formula  space group  system  method  result
Mg3Zn12GeF32  C2  (010) surface  r2SCAN+rVV10  surface formation energy 0.78 J/m^2
Ti17O32  Imm2  -  DFT (r2SCAN)  G-modulus 63 GPa; Young's modulus of elasticity 169 GPa